Q: What does BLYP give for PbMgC2O6 [R-3]?
A: The Hill-averaged shear modulus G_H is 33.11 GPa, the Hill-averaged Young's modulus is 86.94 GPa, the elastic stiffness c11 is 167.2 GPa, the elastic stiffness c12 is 62.70 GPa and the elastic stiffness c13 is 51.84 GPa.

Q: What does r2SCAN give for Zr3C [Immm] (remark: without LO-TO splitting)?
A: The maximum zone-center phonon frequency (no LO-TO splitting) is 569 cm-1.